First-principles data

Task: estimate the HSE06 result for half-Heusler TiPtGe (F-43m, cubic).
Answer: calculated widest gap near the Fermi level 1.642 eV and calculated gap between filled and empty levels 1.642 eV

Task: estimate the HSE06 result for a neutral Te antisite on the Pb site (site 1 of 5) in ordered PbSe0.75Te0.25 (C2/m, monoclinic) (32-atom supercell).
Answer: calculated widest gap near the Fermi level 0.377 eV and calculated gap between filled and empty levels 0.377 eV

Q: What does B1WC give for MgInGaTe4 (I-4, tetragonal)?
A: The calculated widest gap near the Fermi level is 2.173 eV and the calculated gap between filled and empty levels is 2.173 eV.

Task: estimate the HSE06 result for a neutral Pb antisite on the Sn site in PbSn2Te3 (Immm, orthorhombic) (30-atom supercell) (remark: doubtful: the cells may differ in a second way, such as a distortion that only some of them made, so their differences needn't come from the stated change).
Answer: calculated widest gap near the Fermi level 0.599 eV and calculated gap between filled and empty levels 0.599 eV

Q: What does DD-r2SCANH give for beta-K2SO4-type barium orthosilicate?
A: The calculated widest gap near the Fermi level is 7.793 eV and the calculated gap between filled and empty levels is 7.793 eV.

Q: What does HSE06 give for Rb2CaThSe4 (P2/m)?
A: The calculated widest gap near the Fermi level is 2.799 eV and the calculated gap between filled and empty levels is 2.799 eV.

Q: What does r2SCAN give for Ga5As3Se3 (Pmm2, orthorhombic)?
A: The calculated widest gap near the Fermi level is 0.908 eV and the calculated gap between filled and empty levels is 0.908 eV.
Experiment gives Ga2.5As1.5Se1.5 (alloy, sphalerite, F-43m) a band gap of 1.6 eV (conductivity and Hall vs temperature).

Task: estimate the GW (G0W0 from r2SCAN) result for ordered Hf0.5Ti2.5N2O3 (Cm, monoclinic).
Answer: calculated widest gap near the Fermi level 2.938 eV and calculated gap between filled and empty levels 2.938 eV

Task: estimate the HSE06 result for Cl substituting for Se (site 2 of 3) in SnGeSeTe (P3m1) (1 in 9).
Answer: calculated widest gap near the Fermi level 0.525 eV and calculated gap between filled and empty levels 0.000 eV

Task: estimate the r2SCAN0 result for a substitutional Pb impurity at the Na site in NaLaNiWO6 (P2_1/m, monoclinic) (substitution level 1/4).
Answer: calculated widest gap near the Fermi level 4.074 eV, calculated gap between filled and empty levels 0.454 eV, net spin moment of the cell 7 μB and largest spin moment on one atom 1.788 μB

Q: What does r2SCAN0 give for a substitutional C impurity at the O site (site 4 of 5) in CaGe2O5 (P-1, triclinic) (dopant: C, 10%)?
A: The calculated widest gap near the Fermi level is 4.334 eV, the calculated gap between filled and empty levels is 4.334 eV, the net spin moment of the cell is 2 μB and the largest spin moment on one atom is 1.095 μB.

Task: estimate the HSE06 result for a substitutional P impurity at the N site (next to 2 Al and 4 Y) in Y3Sc2AlN6 (Cm, monoclinic) (dopant: P, 4.17%).
Answer: calculated widest gap near the Fermi level 1.291 eV and calculated gap between filled and empty levels 1.291 eV

Q: What does revM06 give for H4CdCN2OCl2 (P-1, triclinic)?
A: The calculated widest gap near the Fermi level is 6.826 eV and the calculated gap between filled and empty levels is 6.826 eV.

Task: estimate the HSE06 result for a substitutional Mg impurity at the Be site in K2SrBe2F8 (R-3m, rhombohedral) (substitution level 1/8).
Answer: calculated widest gap near the Fermi level 9.149 eV and calculated gap between filled and empty levels 9.149 eV

Task: estimate the DD-r2SCANH result for a neutral vacancy on the Zn sublattice in ordered Mg0.5Zn0.5S (I-42d, tetragonal) (32-atom supercell).
Answer: calculated widest gap near the Fermi level 2.927 eV, calculated gap between filled and empty levels 0.000 eV, net spin moment of the cell 1.996 μB and largest spin moment on one atom 0.307 μB

Task: estimate the PBEsol result for a neutral I interstitial in Cs4ClI3 (Cmmm) (32-atom cell) (remark: doubtful: the cell, or its vacuum, may be too small for this result).
Answer: calculated widest gap near the Fermi level 2.793 eV and calculated gap between filled and empty levels 0.000 eV

Task: estimate the HSE06 result for a substitutional P impurity at the O site (next to 2 Ta) in calcium pyrotantalate (Ca2Ta2O7) (Fd-3m, cubic) (substitution level 1/28).
Answer: calculated widest gap near the Fermi level 1.229 eV, calculated gap between filled and empty levels 1.229 eV, net spin moment of the cell 1 μB and largest spin moment on one atom 0.464 μB

Q: What does HSE06 give for a neutral vacancy on the O sublattice (next to 1 Al, 2 Ga and 1 Mg) in ordered MgGa1.5Al0.5O4 (C2/m, monoclinic) (28-atom supercell)?
A: The calculated widest gap near the Fermi level is 2.892 eV and the calculated gap between filled and empty levels is 2.892 eV.

Q: What does HSE06 give for a substitutional As impurity at the Se site (next to 1 Mo and 2 Re) in a sheet of TaMoReSe6 (substitution level 1/18)?
A: The calculated widest gap near the Fermi level is 0.819 eV, the calculated gap between filled and empty levels is 0.615 eV, the net spin moment of the cell is 1 μB and the largest spin moment on one atom is 0.377 μB.

Task: estimate the r2SCANh result for As substituting for P (site 3 of 4) in PtSi4P4 (P1) (6.25% As) (remark: doubtful: the cell isn't fully relaxed).
Answer: calculated widest gap near the Fermi level 0.489 eV and calculated gap between filled and empty levels 0.489 eV

Task: estimate the SCAN+rVV10 result for a substitutional Se impurity at the As site (site 1 of 3) in ordered GaP0.125As0.875 (Fmm2, orthorhombic) (substitution level 1/21).
Answer: calculated widest gap near the Fermi level 0.718 eV and calculated gap between filled and empty levels 0.000 eV

Task: estimate the TASK result for a substitutional Rb impurity at the Cs site (site 1 of 2) in Cs3ReO4 (I-42m, tetragonal) (substitution level 1/12).
Answer: calculated widest gap near the Fermi level 2.571 eV and calculated gap between filled and empty levels 2.571 eV

Task: estimate the r2SCAN+D3(BJ)-ATM result for InGa5S6 (P3m1, trigonal).
Answer: calculated widest gap near the Fermi level 1.777 eV and calculated gap between filled and empty levels 1.777 eV

Task: estimate the HSE06 result for a substitutional W impurity at the Si site (site 1 of 2) in 4H-silicon carbide (substitution level 1/16).
Answer: calculated widest gap near the Fermi level 1.346 eV, calculated gap between filled and empty levels 0.782 eV, net spin moment of the cell 2 μB and largest spin moment on one atom 0.936 μB
In the lab, undoped SiC (4H, P63mc) shows a band gap of 3.26 eV (below 5 K).